Calculated properties

crystal  space group  system  functional  calculated band gap [eV]
Cd3SnSe4  I-42m, tetragonal  -  HSE  1.59
Ba2Er2O5  C2/m  +2.25% biaxial strain in the (010) plane, other dimensions held  HSE  4.57
SrPbCl4  P4/mmm  -  HSE  4.31
Nb3C  Cmcm  on the lattice of V3C  HSE12s  0.00